First-principles data

We ran DFT-PBEsol on Ni5Pt4FeMn3 [#8] (remark: not the ground state) and found that its density of states N(E) averaged over approximately E_F ± 0.4 eV is 1.002 states/eV per atom, its spin polarisation in the vicinity of the Fermi level is 4.68 %, its maximum local spin moment is 3.251 Bohr magnetons and its enthalpy of mixing ΔH_mix from the I4/m end members Fe4Pt4Ni5 and Mn4Pt4Ni5 is 0.051 meV/atom.

When a neutral W vacancy (11-fold site) in W3B [#63] (24-site supercell) is calculated with DFT-PBEsol, the density of states N(E) averaged over approximately E_F ± 0.4 eV is 0.539 states/eV per atom.

We ran r²SCAN+SOC on Al-site Zn in AlPtNb6 [#200] (substituted fraction x = 1/4) and found that its density of states N(E) averaged over approximately E_F ± 0.4 eV is 1.088 states/eV per atom.

When CaMgIn [Pnma] is calculated with DFT-PBEsol, the density of states N(E) averaged over approximately E_F ± 0.4 eV is 0.615 states/eV per atom.